hybrid DFT (HSE06) predicts that a nearest-neighbor Al$_{\mathrm{Si}}$–N$_{\mathrm{O}}$ pair in zircon (ZrSiO$_{4}$) (remark: the host may rearrange around N_O(+4)) has a binding energy (positive if they attract) (Al_Si(-1) + N_O(+4) → Al_Si–N_O(+3)) of 3.82 eV.
DFT (r2SCAN) gives a random substitutional alloy of Ir$_{0.25}$Ti$_{0.75}$O$_{2}$ [Pbca, #61] a mean nearest neighbour distances (Ti–O) of 1.97 Å and a mean nearest neighbour distances (Ir–O) of 1.99 Å.
r²SCAN with HSE06 band edges gives N on O's site in ZrSi2O6 [C2/c] (site 8f at 0.12 0.06 0.64) a unpaired electrons (charge +1) of 2, a unpaired electrons (charge 0) of 1 and a unpaired electrons (charge -1) of 0.00.
r²SCAN with HSE06 band edges predicts that the point defect N$_{\mathrm{O}}$ in Y$_{4}$Zr$_{3}$O$_{12}$ [P$\bar{1}$, #2] (2i site at (0.17, 0.43, 0.57), under the growth conditions most favorable for the defect) has a formation energy with Fermi level at valence band top (charge +3) of -3.41 eV, a formation energy with Fermi level at valence band top (charge +2) of -1.99 eV, a formation energy with Fermi level at valence band top (charge 0) of 2.28 eV and a formation energy with Fermi level at valence band top (charge -1) of 4.32 eV.